beta-SrCN<sub>2</sub> in R-3m, r2SCAN-optimized structure by evGW0 -> theoretical energy band gap 5.76 eV
double perovskite Ba<sub>2</sub>NiWO<sub>6</sub> by MS2 -> spin magnetic moment μ<sub>S</sub> on the nickel atom 1.66 μ_B; vs measured: ordered moment 2.3 μB (perovskite, for Ni, neutron diffraction)